Calculated properties

formula; symmetry; system; method; remark; three-axis-averaged transverse orbital Δρ/ρ(0) at Bℓ = 100 T nm (ℓ the mean free path) [%]; three-axis-averaged transverse orbital Δρ/ρ(0) at Bℓ = 1000 T nm (ℓ the mean free path) [%]; longitudinal Lorentz-force magnetoresistance Δρ/ρ0 (three-axis mean, B × mean free path = 100 T nm) [%]; longitudinal Lorentz-force magnetoresistance Δρ/ρ0 (three-axis mean, B × mean free path = 1000 T nm) [%]
C1 Re2; P63/mmc; r2SCAN structure; LAK + Boltzmann transport with a constant mean free path; not checked against measurements; 0.12; 7.8; 0.038; 2.5
B4 Re1 Y1; Pbam; r2SCAN structure, axes c < a < b; r²SCAN + SOC + Boltzmann transport with a constant mean free path; not checked against measurements; 2.5; 70; 0.69; 13
Ga1 Lu1 Pt1; Pnma; r2SCAN structure, axes b < a < c; r²SCAN + SOC + Boltzmann transport with a constant mean free path; not checked against measurements; 2.3; 54; 0.74; 13
Ca1 Cu1; P21/m; r2SCAN structure, axes b < a < c; PBEsol + Boltzmann transport with a constant mean free path; not checked against measurements; 5.0; 86; 1.8; 20
pyrite copper ditelluride; -; r2SCAN structure; r²SCAN + SOC + Boltzmann transport with a constant mean free path; not checked against measurements; 1.7; 51; 0.61; 7.8
Pb5 Sc6; Ibam; r2SCAN structure, axes c < a < b; r²SCAN + SOC + Boltzmann transport with a constant mean free path; not checked against measurements; 3.2; 100; 1.0; 17
Cu2 Ge2 La1; I4/mmm; r2SCAN structure; HSE06 + Boltzmann transport with a constant mean free path; not checked against measurements; 0.86; 28; 0.52; 19
tetragonal Pt3Al; P4/mbm; r2SCAN structure; PBEsol + Boltzmann transport with a constant mean free path; not checked against measurements; 2.7; 57; 1.3; 22
WP2; C2/m; r2SCAN structure, axes b < c < a; LAK + Boltzmann transport with a constant mean free path; not checked against measurements; 1.1; 49; 0.46; 14
monoclinic cobalt monogermanide; -; r2SCAN structure, axes b < c < a; r²SCAN + Boltzmann transport with a constant mean free path; not checked against measurements; 0.69; 20; 0.39; 12
Pt2 Sc1 Si1; Cmcm; r2SCAN structure, axes a < c < b; LAK + Boltzmann transport with a constant mean free path; not checked against measurements; 0.69; 23; 0.25; 6.7
Y2 Zn17; R-3m; r2SCAN structure; HSE06 + Boltzmann transport with a constant mean free path; not checked against measurements; 4.4; 96; 2.4; 31
IrGe; Pnma; r2SCAN structure, axes b < a < c; r²SCAN + Boltzmann transport with a constant mean free path; not checked against measurements; 1.2; 30; 0.68; 17
In2 Ir1; Fddd; r2SCAN structure, axes a < b < c; LAK + Boltzmann transport with a constant mean free path; not checked against measurements; 3.6; 80; 1.8; 31
Lu6 Ni2 Sn1; Immm; r2SCAN structure, axes a < b < c; PBEsol + Boltzmann transport with a constant mean free path; not checked against measurements; 3.8; 92; 1.6; 25
SrPdGe3; I4mm; r2SCAN structure; r²SCAN + Boltzmann transport with a constant mean free path; not checked against measurements; 1.6; 45; 0.69; 14
Sb1 Sn1 Ti1; Fddd; r2SCAN structure, axes a < b < c; r²SCAN + SOC + Boltzmann transport with a constant mean free path; not checked against measurements; 1.8; 48; 0.75; 17
Ba1 In2 Rh1; Cmcm; r2SCAN structure, axes a < c < b; r²SCAN + Boltzmann transport with a constant mean free path; not checked against measurements; 2.6; 56; 1.1; 15
Pd3 S4 Y1; Pm-3n; r2SCAN structure; PBEsol + Boltzmann transport with a constant mean free path; not checked against measurements; 3.1; 73; 1.6; 19
Hf4 Ni1 P1; P4/mcc; r2SCAN structure; r²SCAN + SOC + Boltzmann transport with a constant mean free path; not checked against measurements; 3.9; 100; 1.4; 29
Co1 Ge2 Lu1; Cmcm; r2SCAN structure, axes a < c < b; r²SCAN + SOC + Boltzmann transport with a constant mean free path; not checked against measurements; 1.3; 38; 0.62; 16
La4 Pb3; I-43d; r2SCAN structure; r²SCAN + Boltzmann transport with a constant mean free path; "not checked against measurements; its Fermi surface is small, so slight doping could change this greatly; it has a gap, or nearly one, in some functional, so may be no metal"; 12; 340; 1.8; 12
TaPt2; Cmcm; r2SCAN structure, axes c < b < a; LAK + Boltzmann transport with a constant mean free path; not checked against measurements; 0.51; 25; 0.26; 8.5
B6 Ni12 Y1; R-3m; r2SCAN structure; LAK + Boltzmann transport with a constant mean free path; not checked against measurements; 2.4; 52; 1.1; 23
N5 Ta4; I4/m; r2SCAN structure; HSE06 + Boltzmann transport with a constant mean free path; not checked against measurements; 0.79; 30; 0.15; 4.4
Mo1 Ni1 P1; P-62m; r2SCAN structure; PBEsol + Boltzmann transport with a constant mean free path; not checked against measurements; 0.94; 25; 0.28; 5.5
LaSn2; Cmmm; r2SCAN structure, axes a < c < b; r²SCAN + SOC + Boltzmann transport with a constant mean free path; not checked against measurements; 2.3; 49; 1.0; 16
Mg4Rh7P6; Im-3m; r2SCAN structure; r²SCAN + SOC + Boltzmann transport with a constant mean free path; not checked against measurements; 0.98; 24; 0.46; 11
C1 Si3 Y5; P63/mcm; r2SCAN structure; r²SCAN + Boltzmann transport with a constant mean free path; not checked against measurements; 2.8; 60; 1.4; 23
Bi1 Pb3 Pt1; P42/mnm; r2SCAN structure; LAK + Boltzmann transport with a constant mean free path; "not checked against measurements; without dispersion, so weakly bound layers or chains may lie too far apart"; 6.0; 100; 2.9; 36
ZrGeSb; P4/nmm; r2SCAN structure; r²SCAN + Boltzmann transport with a constant mean free path; not checked against measurements; 1.4; 42; 0.62; 15
purple plague (AuAl2); -; r2SCAN structure; r²SCAN + Boltzmann transport with a constant mean free path; not checked against measurements; 0.73; 21; 0.74; 17